Calculated properties

At the PBEsol on r2SCAN+rVV10 geometries level, a substrate-free HfO2 film 8 cation layers thick, cut parallel to the (011) plane of the monoclinic P21/c crystal (with 2 H2O taken up on each face per 37 Å² cell) (remark: not checked against measurements; sensitive to the arrangement of H) shows an unsigned vacuum potential jump ΔV_vac between opposite faces of 0.01 eV.
According to ωB97X-D3(BJ), gaseous Mo(O)Et (name: ethyloxomolybdenum) has a zero-point energy correction of 1.802 eV.
According to harmonic transition-state theory on RPBE//rev-vdW-DF2, the surface reaction N2H4* → NH2NH* + H* over Rh(111) in the presence of 1.3 adsorbed acac groups per nm² (1.57 nm² cell, acac: acetylacetonate) has a log10(kf/s⁻¹) at 200 °C of 4.7, a log10(kf/s⁻¹) at 300 °C of 6.1, a log10(kf/s⁻¹) at 400 °C of 7.2 and a base-10 logarithm of the per-site reverse rate constant in s⁻¹ at 300 °C and unit coverages of 3.8.
According to RPBE on rescaled PBEsol geometries, a free-standing 1.4 nm thick (111) film of Co in Fm-3m (7 atomic layers) has a maximum atomic magnetic moment of 1.77 μB, a min. on-site moment μ_min (negative if antiparallel to μ_max) of 1.70 μB and a signed sum of atomic magnetic moments in the 7-atom cell of 12.10 μB.
According to ωB97M-V//ωB97X-D3(BJ), the reactant complex of the gas-phase protolysis TiF4 + CH3OH → Ti(CH3O)F3 + HF (singlet) (remark: not checked against measurements) has a H_rel (298 K, separated reactants as zero) of -59.7 kJ mol⁻¹.
According to HSE06+D3(BJ), an O dangling bond (backed by one Hf) near the interface of amorphous HfO2 on monolayer WSe2 (1.3 Å into the amorphous HfO2 from interface 1) (remark: one site in one model; a metastable level; this method missed its lab check) has a trap level Et(+1/0) measured from EV of the WSe2 monolayer of 0.34 eV.
According to scalar-relativistic MP2, the V–Bi pair (neutral atoms, isolated) (lowest electronic state found, classical scattering by the repulsive part of the potential, by centre-of-mass energy) (remark: not checked against measurements; less sure, as one determinant describes the pair poorly) has a σMT(E = 100 eV) of 5.00 Å², a σMT(E = 300 eV) of 3.08 Å², a σMT(E = 1000 eV) of 1.66 Å² and a σMT(E = 3000 eV) of 0.891 Å².
According to r²SCAN, a nearest-neighbor C_O–Hf_Si pair in α-quartz silica in P3221 (charge +1, C1 symmetry, local vibrational mode: the only one, mainly a stretch of O-C) has a fraction of the mode's kinetic energy localized on the defect's C atom of 0.58, a modal KE fraction (O neighbour, 1.37 Å from defect C) of 0.30, a mode KE fraction on one Si (1.80 Å from defect C) of 0.03 and an angle between the c axis and the displacement of the defect C atom of 44 deg.
According to ωB97X-D3(BJ), gaseous Ga(OH)2 (name: dihydroxogallium) has a zero-point energy correction of 0.716 eV, a minimum harmonic frequency ω_min of 187 cm^-1 and an ω_max (harmonic) of 3902 cm^-1.
At the PBE0-D3(BJ)//ωB97X-D3(BJ) level, the reaction LuOF(g) + e⁻ → LuO⁺(g) + F⁻(g) + e⁻ (remark: not checked against measurements) shows a thermodynamic threshold energy at 0 K of 9.20 eV.
At the rev-vdW-DF2 level, HNEt2 adsorbed on bare CoSi2(111), ending in a Si-Co-Si trilayer (coverage 0.91 per nm², intact) (remark: not checked against measurements) shows an adsorbate binding energy Eb (more negative = stronger binding) of -1.35 eV.
At the CCSD(T)//ωB97X-D3(BJ) level, the gas-phase dissociative electron attachment e⁻ + BaMe → Ba + CH3⁻ (remark: not checked against measurements) shows a thermodynamic threshold energy at 0 K of 1.64 eV.